{"compound": "CrAg3Se4", "space_group": "P-43m", "method": "PBEsol", "net magnetization [μB per atom]": 0.1}
{"compound": "Al3Ga3S6TeSe2", "space_group": "Cm", "system": "biaxially strained by +1% in the (001) plane", "method": "BLYP+D3(BJ)", "directionally averaged hole effective mass (harmonic mean) [mₑ]": 0.827}